Relaxed structures from a DFT study of Ga on Si's site near the interface of SiO2 on the polar faces of Al0.25Ga0.75N

They can include metastable forms and reference structures, such as a clean host or a free molecule. Learned potentials proposed many of the starting structures, and made any amorphous part.

A periodic cell (Al20Ga60H6N75O73Si32, charge +2, net moment 1 μB), relaxed in r2SCAN:
266
Lattice="11.4786 0 0 -0.4415 11.4701 0 0.8757 -0.6175 24.9292" pbc="T T T"
N 8.511 7.182 0.482
N 4.594 10.986 0.538
N 2.274 8.779 0.602
N 9.389 4.106 0.659
N 6.233 4.899 0.734
N 3.25 5.706 0.748
N 0.142 6.403 0.708
N 5.396 7.882 0.685
N 7.205 1.866 0.831
N 1.017 3.341 0.837
N 7.758 10.275 0.839
N 1.867 0.357 0.87
N 10.369 1.068 0.924
N 10.75 9.523 0.857
N 4.122 2.664 0.954
Ga 8.036 5.384 1.225
Ga 10.292 7.68 1.245
Ga 4.079 9.219 1.234
Ga 6.76 0.043 1.313
Ga 3.729 0.805 1.283
Ga 11.137 4.652 1.324
Ga 1.875 7.008 1.349
Ga 7.167 8.463 1.291
Al 1.046 10.016 1.306
Al 0.589 1.602 1.446
Ga 9.005 2.34 1.374
Ga 2.765 3.935 1.418
Al 4.998 6.161 1.378
Al 9.467 10.798 1.43
Ga 5.907 3.158 1.455
N 8.031 5.421 3.227
N 10.269 7.689 3.233
N 4.101 9.195 3.25
N 1.081 9.957 3.239
N 6.758 0.058 3.275
N 3.719 0.819 3.271
N 0.617 1.611 3.317
N 8.966 2.366 3.329
N 11.16 4.655 3.284
N 4.99 6.183 3.287
N 1.95 6.972 3.32
N 7.148 8.449 3.258
N 9.429 10.756 3.311
N 5.907 3.178 3.384
N 2.796 3.964 3.358
Ga 1.943 0.3 3.868
Ga 10.314 1.089 3.91
Ga 7.199 1.842 3.937
Ga 4.12 2.621 3.914
Ga 1.022 3.4 3.933
Ga 9.38 4.171 3.899
Al 6.312 4.944 3.897
Al 3.253 5.709 3.915
Ga 0.144 6.441 3.889
Ga 8.504 7.193 3.88
Al 5.413 7.954 3.861
Al 2.372 8.734 3.89
Ga 10.769 9.472 3.868
Ga 7.643 10.242 3.892
Ga 4.564 10.989 3.906
N 1.934 0.317 5.828
N 6.321 4.941 5.806
N 3.23 5.722 5.825
N 5.409 7.996 5.783
N 2.399 8.713 5.83
N 10.762 9.484 5.834
N 10.312 1.085 5.86
N 7.187 1.811 5.889
N 4.112 2.62 5.872
N 0.99 3.413 5.877
N 9.435 4.181 5.864
N 0.174 6.421 5.886
N 8.516 7.217 5.857
N 7.614 10.285 5.868
N 4.595 10.985 5.886
Ga 8.973 2.367 6.438
Ga 2.779 3.922 6.438
Al 11.174 4.655 6.437
Al 1.931 6.955 6.41
Ga 10.291 7.715 6.448
Al 4.141 9.232 6.437
Ga 1.053 10.009 6.432
Ga 9.417 10.76 6.428
Al 6.76 0.065 6.467
Ga 3.698 0.817 6.462
Ga 0.609 1.595 6.458
Ga 5.892 3.155 6.464
Ga 8.072 5.424 6.487
Ga 5.011 6.217 6.483
Ga 7.165 8.486 6.47
N 11.18 4.629 8.339
N 1.944 6.937 8.335
N 6.765 0.086 8.377
N 3.669 0.859 8.436
N 0.643 1.553 8.42
N 8.977 2.362 8.375
N 5.862 3.198 8.437
N 2.81 3.887 8.389
N 4.182 9.21 8.364
N 1.063 10.071 8.425
N 9.434 10.752 8.391
N 8.028 5.407 8.463
N 5.067 6.223 8.496
N 10.271 7.744 8.452
N 7.125 8.466 8.457
Al 4.118 2.647 8.931
Ga 0.145 6.417 8.862
Ga 2.389 8.749 8.896
Al 1.952 0.347 9.029
Ga 10.307 1.087 8.97
Ga 7.206 1.887 9.01
Ga 1.04 3.359 9.025
Ga 9.411 4.138 9.005
Ga 3.294 5.644 9.011
Ga 8.464 7.203 9.037
Ga 10.782 9.543 9.011
Ga 7.653 10.264 8.994
Ga 4.565 11.021 9.004
Al 6.309 4.917 9.115
Al 5.419 7.986 9.137
N 4.086 2.699 10.781
N 0.186 6.464 10.836
N 2.375 8.678 10.842
N 10.307 1.09 10.89
N 9.439 4.097 10.939
N 7.7 10.269 10.921
N 1.974 0.357 10.989
N 7.269 1.9 10.971
N 0.997 3.297 10.993
N 3.222 5.692 11.014
N 8.505 7.207 11.042
N 4.538 11.004 11.011
N 6.309 4.91 11.09
Al 1.922 6.941 11.118
N 5.358 8.064 11.152
N 10.831 9.533 11.179
Ga 10.305 7.706 11.276
Ga 3.785 0.963 11.445
Ga 6.793 0.104 11.511
Ga 11.21 4.649 11.49
Al 0.557 1.521 11.562
Al 9.028 2.349 11.55
Ga 5.825 3.057 11.58
Ga 8.13 5.358 11.64
Al 3.96 9.319 11.648
Ga 1.217 10.03 11.604
Ga 9.417 10.823 11.565
Ga 2.767 3.868 11.661
Ga 7.206 8.549 11.706
Ga 4.982 6.202 11.803
O 5.142 2.036 13.058
O 2.668 9.736 13.1
O 11.739 0.967 13.194
H 2.789 3.784 13.183
O 11.32 5.305 13.216
O 6.948 -0.096 13.28
O 9.368 2.211 13.255
O 8.626 5.28 13.4
O 7.638 8.921 13.461
O 5.031 6.095 13.637
O 9.096 11.091 13.766
Si 10.326 1.127 13.97
Si 10.026 5.176 14.123
Si 7.521 10.418 14.054
Si 5.264 2.336 14.655
O 3.344 7.767 14.68
Si 3.022 9.34 14.69
O 6.427 3.493 14.798
O 4.367 10.179 14.895
Si 4.195 6.409 14.979
O 10.031 6.662 15.124
O 3.794 2.775 15.171
O 3.028 5.295 15.23
O 10.233 4.114 15.276
H 10.892 7.054 15.337
O 10.66 1.54 15.499
O 5.716 1.097 15.576
O 6.917 10.47 15.565
O 1.212 3.304 15.679
Si 2.752 3.813 15.832
O 1.864 9.588 15.793
O 7.797 5.636 15.864
Si 5.389 10.987 15.86
Si 11.141 3.006 16.037
Si 7.159 4.103 16.104
O 5.107 6.603 16.352
Si 8.837 6.755 16.381
O 8.608 8.345 16.524
O 10.91 9.632 16.602
O 8.224 3.079 16.745
O 6.004 4.319 17.212
Si 0.971 9.442 17.158
O 4.871 10.653 17.343
O 3.035 3.884 17.397
Si 9.472 9.477 17.365
O 10.702 3.14 17.593
O 8.637 10.837 17.61
Si 5.636 5.818 17.707
O 9.517 6.253 17.742
O 1.085 7.97 17.874
Si 9.147 3.029 18.098
O 1.396 10.582 18.229
O 7.004 6.356 18.478
Si 3.164 4.692 18.771
O 4.447 5.7 18.776
O 9.87 8.973 18.847
Si 5.379 -0.325 18.888
O 8.975 1.655 18.892
Si 8.488 0.128 18.954
O 1.869 5.637 18.97
Si 8.5 5.838 18.972
O 6.909 0.1 19.092
O 4.475 1.006 19.107
O 8.649 4.232 19.072
Si 1.43 7.16 19.277
Si 1.663 -0.31 19.759
O 3.377 3.511 19.831
O 4.501 9.863 19.79
O 2.037 1.254 19.872
O 2.658 7.938 19.972
Si 3.513 1.92 20.066
Si 9.932 9.899 20.2
O 11.175 10.915 20.191
O 8.996 6.535 20.324
O 11.632 7.011 20.274
O 8.622 10.825 20.254
Si 3.321 9.226 20.701
O 2.171 10.365 20.798
Si 10.263 7.203 21.102
O 10.019 8.784 21.337
O 4.138 1.887 21.541
O 5.886 -0.063 22.077
O 3.77 8.764 22.202
Si 5.149 1.256 22.606
O 10.246 6.587 22.626
O 6.031 8.611 22.74
O 1.593 7.254 23.198
O 6.12 2.312 23.345
O 8.781 3.843 23.282
O 11.446 4.247 23.25
O 5.478 4.938 23.269
O 7.632 6.039 23.267
O 1.577 0.659 23.423
O 10.306 1.806 23.367
O 2.707 4.546 23.384
O 8.489 8.299 23.523
Ga 5.923 10.362 23.468
O 4.112 6.856 23.599
Si 2.893 8.147 23.579
O 10.282 10.24 23.621
O 7.68 10.835 23.559
Ga 7.024 3.963 23.682
Ga 1.15 5.538 23.661
Si 9.013 6.765 23.675
Ga 6.082 6.977 23.659
O 2.179 9.681 23.73
O 4.148 0.564 23.752
Si 10.222 3.354 23.759
Ga 11.327 0.459 23.878
Si 4.03 5.218 23.909
Si 2.756 -0.215 24.03
Si 8.798 9.806 24.006
H 8.072 1.248 24.735
H 1.934 2.735 24.74
H 11.608 8.974 24.761
H 5.11 2.124 24.868

A periodic cell (Al20Ga60H6N75O73Si32, charge +3), relaxed in r2SCAN:
266
Lattice="11.4786 0 0 -0.4415 11.4701 0 0.8757 -0.6175 24.9292" pbc="T T T"
N 8.611 7.175 0.481
N 4.676 11.049 0.615
N 9.441 4.102 0.687
N 6.264 4.959 0.732
N 0.189 6.421 0.729
N 1.96 0.348 0.842
N 7.279 1.893 0.84
N 1.09 3.353 0.834
N 3.272 5.767 0.828
N 5.522 7.927 0.753
N 2.455 8.618 0.801
N 10.448 1.066 0.92
N 10.856 9.523 0.854
N 7.855 10.271 0.861
N 4.198 2.695 0.967
Ga 8.094 5.39 1.243
Ga 6.858 0.066 1.334
Ga 3.821 0.835 1.333
Ga 11.185 4.649 1.332
Ga 10.353 7.691 1.297
Ga 7.29 8.47 1.346
Ga 4.279 9.285 1.322
Al 1.134 10.018 1.299
Al 0.665 1.599 1.446
Ga 9.083 2.336 1.398
Ga 2.835 3.941 1.444
Al 5.062 6.218 1.42
Al 9.56 10.801 1.446
Ga 5.983 3.197 1.452
Ga 1.852 6.906 1.567
N 8.095 5.428 3.242
N 1.182 9.943 3.214
N 6.843 0.065 3.302
N 3.789 0.836 3.304
N 0.694 1.609 3.316
N 9.041 2.365 3.348
N 11.226 4.658 3.293
N 5.05 6.199 3.324
N 10.338 7.693 3.264
N 7.232 8.456 3.299
N 4.182 9.208 3.308
N 9.516 10.757 3.323
N 5.978 3.195 3.385
N 2.861 3.977 3.377
N 1.996 6.962 3.452
Ga 2.019 0.302 3.894
Ga 10.391 1.089 3.936
Ga 4.193 2.638 3.944
Ga 9.444 4.172 3.924
Al 6.378 4.955 3.931
Ga 8.572 7.193 3.927
Al 5.495 7.961 3.918
Ga 10.853 9.473 3.895
Ga 7.728 10.25 3.932
Ga 4.645 11.011 3.949
Ga 7.268 1.854 3.959
Ga 1.086 3.401 3.96
Al 3.33 5.703 3.988
Ga 0.175 6.428 3.976
Al 2.453 8.742 3.959
N 1.99 0.319 5.843
N 6.382 4.95 5.833
N 5.472 8.002 5.825
N 10.833 9.491 5.843
N 10.374 1.088 5.878
N 7.243 1.818 5.906
N 4.17 2.63 5.894
N 1.044 3.42 5.898
N 9.493 4.188 5.884
N 3.291 5.725 5.877
N 0.22 6.422 5.926
N 8.578 7.22 5.884
N 2.456 8.723 5.873
N 7.68 10.288 5.896
N 4.654 10.994 5.913
Al 6.821 0.069 6.499
Ga 3.754 0.824 6.494
Ga 0.668 1.599 6.492
Ga 9.031 2.371 6.464
Ga 5.952 3.164 6.497
Ga 2.834 3.926 6.48
Al 11.229 4.663 6.489
Ga 8.132 5.434 6.533
Ga 5.072 6.222 6.537
Al 1.978 6.958 6.459
Ga 10.349 7.728 6.5
Ga 7.23 8.485 6.522
Al 4.199 9.239 6.485
Ga 1.108 10.018 6.495
Ga 9.486 10.759 6.468
N 6.809 0.087 8.4
N 0.691 1.561 8.442
N 9.022 2.365 8.39
N 2.847 3.898 8.423
N 11.225 4.648 8.379
N 1.968 6.941 8.367
N 4.227 9.216 8.395
N 9.486 10.75 8.412
N 3.713 0.872 8.452
N 5.907 3.207 8.459
N 8.079 5.425 8.493
N 5.106 6.227 8.53
N 10.32 7.763 8.453
N 7.181 8.463 8.494
N 1.107 10.083 8.459
Ga 2.427 8.749 8.941
Ga 10.354 1.082 9.002
Ga 7.252 1.888 9.035
Al 4.161 2.652 8.955
Ga 9.456 4.142 9.041
Ga 3.32 5.667 9.05
Ga 0.164 6.445 8.966
Ga 7.709 10.266 9.029
Ga 4.601 11.027 9.044
Al 2.002 0.356 9.084
Ga 1.074 3.365 9.059
Ga 8.56 7.219 9.122
Ga 10.829 9.528 9.119
Al 6.357 4.931 9.154
Al 5.462 7.991 9.179
N 4.103 2.729 10.799
N 10.327 1.106 10.905
N 0.175 6.493 10.904
N 2.394 8.679 10.867
N 7.732 10.277 10.944
N 2.023 0.391 11.033
N 7.285 1.903 10.984
N 1.004 3.303 11.02
N 9.468 4.09 10.955
N 3.232 5.711 11.043
N 4.558 11.015 11.026
N 6.338 4.919 11.12
N 8.562 7.233 11.073
N 10.863 9.579 11.138
Al 1.909 6.956 11.207
N 5.374 8.067 11.168
Ga 6.812 0.1 11.526
Ga 3.837 0.993 11.549
Al 0.574 1.52 11.605
Al 9.04 2.353 11.589
Ga 5.853 3.071 11.595
Ga 2.78 3.894 11.635
Ga 11.221 4.673 11.557
Ga 1.23 10.051 11.638
Ga 9.452 10.827 11.613
Ga 8.164 5.396 11.678
Ga 10.352 7.735 11.746
Ga 7.233 8.532 11.712
Al 3.972 9.331 11.671
Ga 4.999 6.216 11.841
O 5.096 1.938 13.009
O 2.653 9.756 13.09
O 11.714 0.922 13.211
H 2.737 3.79 13.178
O 6.937 -0.092 13.291
O 9.327 2.131 13.277
O 11.371 5.156 13.291
H 10.461 7.861 13.295
O 8.685 5.199 13.388
O 7.551 8.899 13.471
O 4.972 6.064 13.66
O 9.08 11.032 13.752
Si 10.3 1.072 13.999
Si 7.492 10.395 14.06
Si 10.069 5.228 14.226
Si 5.189 2.265 14.623
O 3.227 7.705 14.647
Si 2.936 9.287 14.677
O 6.353 3.41 14.763
O 4.323 10.059 14.905
O 3.681 2.708 15.022
Si 4.1 6.365 14.991
O 2.956 5.218 15.206
O 10.026 6.576 15.16
O 10.148 4.014 15.268
O 10.616 1.458 15.528
O 5.582 1.022 15.551
O 6.868 10.452 15.555
O 1.135 3.232 15.69
O 1.727 9.583 15.703
Si 2.675 3.727 15.783
Si 5.327 10.917 15.838
O 7.703 5.568 15.865
Si 11.058 2.95 16.052
Si 7.09 4.049 16.077
Si 8.858 6.672 16.283
O 4.973 6.553 16.38
O 8.494 8.253 16.488
O 10.706 9.731 16.518
O 8.121 2.992 16.74
Si 0.747 9.39 17.003
O 5.899 4.245 17.159
O 3.06 3.714 17.328
Si 9.306 9.416 17.302
O 4.831 10.595 17.327
O 10.609 3.067 17.608
O 0.753 7.861 17.6
O 8.432 10.745 17.623
Si 5.529 5.724 17.707
O 9.398 6.185 17.729
Si 9.045 2.951 18.091
O 1.231 10.452 18.149
O 6.864 6.251 18.529
Si 3.026 4.582 18.674
O 1.702 5.523 18.689
Si 5.272 -0.325 18.841
O 4.323 5.558 18.767
O 9.76 8.913 18.782
O 8.892 1.574 18.895
Si 8.391 5.76 18.932
Si 1.246 7.055 18.935
Si 8.353 0.065 18.964
O 4.34 0.995 18.995
O 8.539 4.151 19.067
O 6.772 0.116 19.153
O 2.574 7.889 19.346
Si 1.496 -0.449 19.672
O 3.096 3.427 19.792
O 4.362 9.88 19.763
O 1.951 1.079 19.892
Si 3.378 1.849 19.999
O 11.603 6.969 20.134
Si 9.799 9.823 20.134
O 11.003 10.887 20.128
O 8.938 6.443 20.295
Si 3.12 9.029 20.328
O 8.467 10.712 20.253
O 1.933 10.08 20.672
Si 10.233 7.134 20.983
O 9.967 8.704 21.274
O 4.094 1.84 21.441
O 3.414 8.224 21.72
O 6.108 0.248 22.218
O 10.275 6.514 22.539
Si 5.155 1.475 22.575
O 5.674 8.737 23.033
O 1.217 7.433 23.135
Si 2.578 8.246 23.069
O 5.882 2.777 23.245
O 8.806 3.809 23.347
O 11.508 4.222 23.313
O 2.735 5.011 23.305
O 7.716 6.028 23.289
O 1.628 0.6 23.394
O 10.369 1.793 23.392
O 5.368 5.646 23.374
O 8.551 8.259 23.55
Ga 6.011 10.443 23.45
O 10.376 10.182 23.63
O 7.79 10.837 23.605
O 4.199 0.732 23.744
Ga 7.049 4.188 23.673
Ga 1.037 5.661 23.657
Si 9.133 6.734 23.661
Ga 6.364 7.264 23.696
O 2.498 9.733 23.666
Si 10.257 3.335 23.789
Ga 11.378 0.425 23.864
Si 2.878 -0.141 24.014
Si 8.881 9.778 24.02
Si 3.959 5.577 24.094
O 3.534 7.427 24.311
H 8.182 1.261 24.744
H 1.989 2.737 24.737
H 11.647 8.952 24.76
H 5.139 2.179 24.882

A periodic cell (Al20Ga60H6N75O73Si32, net moment 1 μB), relaxed in r2SCAN:
266
Lattice="11.4786 0 0 -0.4415 11.4701 0 0.8757 -0.6175 24.9292" pbc="T T T"
N 8.605 7.175 0.546
N 4.655 11.066 0.631
N 6.316 4.966 0.711
N 3.322 5.576 0.68
N 0.237 6.436 0.718
N 5.462 7.937 0.715
N 7.271 1.911 0.849
N 9.492 4.147 0.796
N 2.416 8.737 0.805
N 1.86 0.343 0.875
N 1.083 3.342 0.894
N 10.799 9.542 0.879
N 7.808 10.304 0.851
N 10.365 1.118 0.958
N 4.189 2.616 0.999
Ga 3.757 0.785 1.348
Ga 8.109 5.432 1.301
Al 5.045 6.193 1.334
Ga 10.357 7.693 1.289
Ga 7.268 8.475 1.28
Ga 4.249 9.299 1.338
Ga 6.836 0.086 1.355
Ga 5.969 3.211 1.425
Ga 11.242 4.69 1.395
Ga 1.989 6.892 1.365
Al 1.073 10.02 1.362
Al 9.503 10.827 1.447
Al 0.595 1.613 1.484
Ga 9.042 2.389 1.47
Ga 2.837 3.884 1.502
N 6.821 0.085 3.314
N 3.753 0.824 3.317
N 0.661 1.612 3.346
N 11.231 4.672 3.333
N 8.085 5.435 3.282
N 5.037 6.197 3.273
N 2.03 6.956 3.33
N 10.34 7.694 3.262
N 7.214 8.463 3.269
N 4.178 9.217 3.318
N 1.151 9.947 3.256
N 9.488 10.77 3.327
N 9.016 2.391 3.398
N 5.957 3.202 3.371
N 2.852 3.959 3.414
Ga 1.986 0.303 3.919
Al 6.358 4.962 3.921
Ga 0.216 6.456 3.938
Ga 8.562 7.213 3.917
Al 5.487 7.958 3.889
Al 2.444 8.725 3.926
Ga 10.82 9.479 3.901
Ga 7.698 10.252 3.924
Ga 10.358 1.095 3.96
Ga 7.241 1.871 3.977
Ga 4.187 2.625 3.954
Ga 1.072 3.399 3.988
Ga 9.441 4.199 3.957
Al 3.324 5.709 3.957
Ga 4.627 11.013 3.956
N 6.368 4.953 5.825
N 5.467 7.998 5.805
N 2.448 8.713 5.849
N 10.816 9.495 5.845
N 1.978 0.322 5.858
N 10.359 1.093 5.893
N 7.229 1.828 5.917
N 4.165 2.628 5.899
N 1.037 3.419 5.915
N 9.488 4.199 5.903
N 3.284 5.728 5.853
N 0.231 6.43 5.9
N 8.57 7.229 5.874
N 7.663 10.294 5.89
N 4.644 10.996 5.918
Al 6.811 0.076 6.501
Ga 3.743 0.825 6.501
Ga 0.654 1.601 6.506
Ga 9.02 2.382 6.474
Ga 5.941 3.173 6.509
Ga 2.828 3.931 6.481
Al 11.226 4.675 6.489
Ga 8.12 5.446 6.534
Ga 5.062 6.224 6.529
Al 1.976 6.956 6.454
Ga 10.346 7.725 6.488
Ga 7.222 8.49 6.515
Al 4.193 9.234 6.464
Ga 1.098 10.01 6.48
Ga 9.469 10.762 6.471
N 6.804 0.095 8.398
N 0.687 1.562 8.448
N 9.016 2.37 8.395
N 2.849 3.898 8.417
N 11.223 4.648 8.371
N 1.971 6.936 8.352
N 10.319 7.755 8.433
N 4.224 9.214 8.378
N 1.107 10.078 8.443
N 9.48 10.753 8.408
N 3.709 0.871 8.456
N 5.903 3.214 8.465
N 8.073 5.426 8.491
N 5.104 6.228 8.521
N 7.177 8.466 8.482
Ga 2.424 8.741 8.918
Ga 10.345 1.088 8.997
Ga 7.248 1.897 9.04
Al 4.156 2.66 8.962
Ga 9.454 4.15 9.043
Ga 0.157 6.445 8.965
Ga 7.7 10.267 9.016
Ga 4.601 11.027 9.031
Al 1.993 0.352 9.068
Ga 1.071 3.374 9.069
Ga 3.319 5.663 9.052
Ga 8.557 7.223 9.121
Ga 10.818 9.521 9.095
Al 6.359 4.936 9.159
Al 5.465 7.991 9.162
N 4.119 2.713 10.799
N 2.4 8.667 10.842
N 10.333 1.108 10.903
N 0.19 6.474 10.889
N 7.732 10.277 10.933
N 2.021 0.373 11.019
N 7.29 1.904 10.989
N 1.027 3.296 11.019
N 9.467 4.091 10.955
N 3.243 5.706 11.04
N 4.565 11.009 11.021
N 6.344 4.923 11.124
N 8.576 7.226 11.062
N 10.864 9.564 11.093
Al 1.914 6.939 11.182
N 5.382 8.065 11.151
Ga 6.827 0.1 11.518
Ga 3.833 0.982 11.503
Ga 9.471 10.818 11.549
Al 0.582 1.523 11.59
Al 9.052 2.358 11.579
Ga 5.856 3.07 11.595
Ga 11.231 4.663 11.551
Al 3.98 9.316 11.643
Ga 1.218 10.026 11.579
Ga 2.786 3.879 11.679
Ga 8.192 5.395 11.68
Ga 7.257 8.522 11.687
Ga 5.005 6.211 11.827
Ga 10.369 7.726 11.762
O 5.122 1.987 13.049
O 2.693 9.703 13.07
O 11.733 0.939 13.208
H 2.845 3.789 13.198
O 6.947 -0.098 13.288
O 9.33 2.126 13.274
O 11.394 5.157 13.287
H 10.573 7.856 13.274
O 8.694 5.24 13.403
O 7.57 8.888 13.453
O 4.985 6.118 13.663
O 9.097 11.032 13.767
Si 10.314 1.074 13.985
Si 7.517 10.383 14.03
Si 10.085 5.253 14.21
Si 5.237 2.293 14.652
Si 2.955 9.306 14.665
O 6.389 3.45 14.801
O 3.273 7.737 14.76
O 4.301 10.139 14.918
Si 4.154 6.389 15.018
O 3.752 2.705 15.147
O 10.064 6.582 15.179
O 10.176 4.025 15.253
O 3.026 5.236 15.267
O 10.646 1.472 15.517
O 6.891 10.418 15.533
O 5.686 1.05 15.568
O 1.7 9.62 15.638
O 1.181 3.246 15.691
Si 2.719 3.745 15.825
Si 5.374 10.938 15.82
O 7.736 5.588 15.914
Si 11.093 2.969 16.023
Si 7.13 4.074 16.109
Si 8.908 6.687 16.287
O 5.059 6.573 16.393
O 8.493 8.261 16.499
O 10.688 9.739 16.496
O 8.162 3.016 16.771
Si 0.745 9.431 16.949
O 5.947 4.259 17.208
Si 9.289 9.441 17.29
O 4.912 10.61 17.326
O 3.03 3.758 17.395
O 10.666 3.087 17.593
O 0.827 7.929 17.602
O 8.413 10.778 17.615
Si 5.602 5.756 17.725
O 9.462 6.223 17.738
Si 9.113 2.991 18.099
O 1.215 10.542 18.05
O 6.93 6.276 18.557
Si 3.082 4.655 18.718
Si 5.29 -0.217 18.797
O 4.336 1.101 18.838
O 1.784 5.625 18.761
O 4.387 5.619 18.78
O 9.752 8.958 18.771
O 8.958 1.609 18.903
Si 8.361 0.12 18.955
Si 8.468 5.81 18.951
Si 1.312 7.162 18.966
O 8.631 4.195 19.087
O 6.778 0.249 19.155
O 2.619 8.022 19.403
Si 1.451 -0.327 19.55
O 1.905 1.215 19.688
O 4.355 10.061 19.792
Si 3.368 1.892 19.888
O 3.204 3.501 19.85
O 11.4 -0.467 20.006
O 11.646 7.081 20.12
Si 9.799 9.884 20.111
O 8.445 10.744 20.239
O 9.005 6.519 20.294
Si 3.104 9.215 20.364
O 1.89 10.264 20.585
Si 10.294 7.215 21.01
O 4.034 1.601 21.323
O 10.033 8.8 21.262
O 3.395 8.532 21.796
O 10.374 6.543 22.496
Si 4.775 1.571 22.727
O 6.208 0.868 22.822
O 5.84 8.912 22.911
O 1.31 7.341 23.071
Si 2.529 8.35 23.127
O 2.814 4.93 23.166
O 7.643 6.261 23.2
O 5.388 5.601 23.298
O 4.658 3.07 23.447
O 11.789 4.092 23.416
O 1.438 0.832 23.544
O 10.098 2.027 23.463
Ga 6.01 10.604 23.525
O 7.821 10.82 23.533
O 3.974 0.485 23.648
Ga 7.245 4.421 23.564
O 9.234 4.622 23.609
Si 9.192 6.572 23.649
O 8.845 8.219 23.62
O 1.954 9.78 23.617
O 10.361 10.342 23.64
Ga 1.228 5.626 23.672
Ga 6.146 7.331 23.655
Si 4.208 4.649 23.813
Ga 11.15 0.62 23.91
Si 10.396 3.534 23.936
Si 8.904 9.761 23.997
Si 2.575 -0.152 24.054
O 3.625 7.883 24.303
H 8.191 1.286 24.753
H 1.953 2.724 24.798
H 11.626 8.997 24.786
H 5.059 2.138 24.924
